DFT results

CeHTe (No. 194) by r²SCAN → formation energy per atom -1.38 eV/atom
C3H6CdO6 (No. 15) by HSE → calculated E_g (direct) 6.03 eV, calculated E_g^SOC 6.02 eV
Ta3V8W (No. 156) by r²SCAN → plasma energy ħω_p 2.96 eV, square root of the mean-square Fermi velocity 3.10 ×10⁵ m/s, resistivity–mean free path product (ρλ) 18.3 ×10⁻¹⁶ Ω m², min. plasma freq. 2.01 eV, largest principal plasma frequency 3.33 eV, resistivity–mean free path product along the best axis 14.3 ×10⁻¹⁶ Ω m²
Mg3VCl8 (No. 166) by r2SCAN+U+rVV10 → average QTAIM atomic volume of Mg 5.4 Å3, average QTAIM atomic volume of V 11.3 Å3, average QTAIM atomic volume of Cl 29.5 Å3